Q: What does r²SCAN+rVV10 with HSE06 band edges give for the trigonal La2O3 (0001)/ZnO (0001)A heterojunction?
A: The valence band offset Ev(La2O3) − Ev(ZnO) is -0.153 eV and the conduction band offset Ec(La2O3) − Ec(ZnO) is 2.60 eV.

Q: What does r²SCAN+rVV10 with HSE06 band edges give for the Ca3SnO (100)/ferroelectric orthorhombic HfO2 (100) heterojunction?
A: The valence band offset Ev(Ca3SnO) − Ev(HfO2) is 5.62 eV and the conduction band offset Ec(Ca3SnO) − Ec(HfO2) is -0.179 eV.

Task: estimate the r²SCAN+rVV10 with HSE06 band edges result for the CaCN2 (01-12)/Ag2BaSnS4 (100) heterojunction.
Answer: valence band offset Ev(CaCN2) − Ev(Ag2BaSnS4) -0.670 eV and conduction band offset Ec(CaCN2) − Ec(Ag2BaSnS4) 2.86 eV

Q: What does r²SCAN+rVV10 with HSE06 band edges give for the ZnAl2S4 (110)/B (11-20) heterojunction?
A: The valence band offset Ev(ZnAl2S4) − Ev(B) is -3.28 eV and the conduction band offset Ec(ZnAl2S4) − Ec(B) is -1.92 eV.

Q: What does r²SCAN+rVV10 with HSE06 band edges give for the Ca2Pt3O8 (0001)/hexagonal MoTe2 (0001) heterojunction?
A: The valence band offset Ev(Ca2Pt3O8) − Ev(MoTe2) is -0.0758 eV and the conduction band offset Ec(Ca2Pt3O8) − Ec(MoTe2) is 1.68 eV.

Q: What does r²SCAN+rVV10 with HSE06 band edges give for the AlInP2 (001) [zincblende (100)]/KMgF3 (100) heterojunction?
A: The valence band offset Ev(AlInP2) − Ev(KMgF3) is 4.22 eV and the conduction band offset Ec(AlInP2) − Ec(KMgF3) is -3.40 eV.

Q: What does r²SCAN+rVV10 with HSE06 band edges give for the BaMg2As2 (0001)/Nd2O2Te (103) heterojunction (remark: 4f levels left out)?
A: The valence band offset Ev(BaMg2As2) − Ev(Nd2O2Te) is 0.318 eV and the conduction band offset Ec(BaMg2As2) − Ec(Nd2O2Te) is -0.281 eV.

Task: estimate the r²SCAN+rVV10 with HSE06 band edges result for the Ba2ZnBi2 (010)/BaS (100) heterojunction.
Answer: valence band offset Ev(Ba2ZnBi2) − Ev(BaS) 2.78 eV and conduction band offset Ec(Ba2ZnBi2) − Ec(BaS) -0.256 eV

Q: What does r²SCAN+rVV10 with HSE06 band edges give for the CaS (100)/AlGaAs2 (001) [zincblende (100)] heterojunction?
A: The valence band offset Ev(CaS) − Ev(AlGaAs2) is -1.71 eV and the conduction band offset Ec(CaS) − Ec(AlGaAs2) is -0.0609 eV.

Q: What does r²SCAN+rVV10 with HSE06 band edges give for the ThOTe (001)/Si (100) heterojunction?
A: The valence band offset Ev(ThOTe) − Ev(Si) is -0.421 eV and the conduction band offset Ec(ThOTe) − Ec(Si) is -0.995 eV.

Task: estimate the r²SCAN+rVV10 with HSE06 band edges result for P42/nmc HfO2(100) on F-43m BP(110).
Answer: valence band offset Ev(HfO2) − Ev(BP) -2.58 eV and conduction band offset Ec(HfO2) − Ec(BP) 1.77 eV

Task: estimate the r²SCAN+rVV10 with HSE06 band edges result for the NaBr (100)/PbZrO3 (001) heterojunction.
Answer: valence band offset Ev(NaBr) − Ev(PbZrO3) -0.101 eV and conduction band offset Ec(NaBr) − Ec(PbZrO3) 1.70 eV

Task: estimate the r²SCAN+rVV10 with HSE06 band edges result for the MgRh2O4 (110)/BaSnO3 (110) heterojunction, lattice match 2.
Answer: valence band offset Ev(MgRh2O4) − Ev(BaSnO3) 1.58 eV and conduction band offset Ec(MgRh2O4) − Ec(BaSnO3) 2.11 eV

Task: estimate the r²SCAN+rVV10 with HSE06 band edges result for the YCuO2 (11-20)/AlInN2 (010) [wurtzite (10-10)] heterojunction.
Answer: valence band offset Ev(YCuO2) − Ev(AlInN2) 0.0366 eV and conduction band offset Ec(YCuO2) − Ec(AlInN2) 1.45 eV

Q: What does r²SCAN+rVV10 with HSE06 band edges give for the SrCuAs (10-10)/BaSnO3 (110) heterojunction, lattice match 3?
A: The valence band offset Ev(SrCuAs) − Ev(BaSnO3) is 3.16 eV and the conduction band offset Ec(SrCuAs) − Ec(BaSnO3) is 1.10 eV.

Task: estimate the r²SCAN+rVV10 with HSE06 band edges result for the BaPbO3 (110)/cubic ZrO2 (111) heterojunction, lattice match 3.
Answer: valence band offset Ev(BaPbO3) − Ev(ZrO2) 0.394 eV and conduction band offset Ec(BaPbO3) − Ec(ZrO2) -4.08 eV

Q: What does r²SCAN+rVV10 with HSE06 band edges give for the CaMg2As2 (0001)/GdNbO4 (22-1) heterojunction, lattice match 2 (remark: 4f levels left out)?
A: The valence band offset Ev(CaMg2As2) − Ev(GdNbO4) is 3.73 eV and the conduction band offset Ec(CaMg2As2) − Ec(GdNbO4) is 0.388 eV.

Q: What does r²SCAN+rVV10 with HSE06 band edges give for the ZnO (11-20)/InGaN2 (100) [wurtzite (11-20)] heterojunction, lattice match 3?
A: The valence band offset Ev(ZnO) − Ev(InGaN2) is -0.964 eV and the conduction band offset Ec(ZnO) − Ec(InGaN2) is -0.0366 eV.

Task: estimate the r²SCAN+rVV10 with HSE06 band edges result for the SnTe (100)/SrTiO3 (100) heterojunction, lattice match 2.
Answer: valence band offset Ev(SnTe) − Ev(SrTiO3) 2.29 eV and conduction band offset Ec(SnTe) − Ec(SrTiO3) -0.792 eV

Q: What does r²SCAN+rVV10 with HSE06 band edges give for the MoSe2 (0001)/cubic PbTiO3 (100) heterojunction?
A: The valence band offset Ev(MoSe2) − Ev(PbTiO3) is 0.858 eV and the conduction band offset Ec(MoSe2) − Ec(PbTiO3) is -0.447 eV.

Task: estimate the r²SCAN+rVV10 with HSE06 band edges result for the Li3N (10-10)/GaAs (110) heterojunction.
Answer: valence band offset Ev(Li3N) − Ev(GaAs) -0.161 eV and conduction band offset Ec(Li3N) − Ec(GaAs) 0.540 eV

Task: estimate the r²SCAN+rVV10 with HSE06 band edges result for the cubic C (100)/CdCN2 (01-12) heterojunction.
Answer: valence band offset Ev(C) − Ev(CdCN2) -0.264 eV and conduction band offset Ec(C) − Ec(CdCN2) 1.44 eV

Task: estimate the r²SCAN+rVV10 with HSE06 band edges result for the CaZrO3 (001)/PbTe (110) heterojunction, lattice match 2.
Answer: valence band offset Ev(CaZrO3) − Ev(PbTe) -2.81 eV and conduction band offset Ec(CaZrO3) − Ec(PbTe) 2.44 eV

Task: estimate the r²SCAN+rVV10 with HSE06 band edges result for the SrMg2Bi2 (0001)/Bi2Se3 (0001) heterojunction.
Answer: valence band offset Ev(SrMg2Bi2) − Ev(Bi2Se3) 1.69 eV and conduction band offset Ec(SrMg2Bi2) − Ec(Bi2Se3) 2.03 eV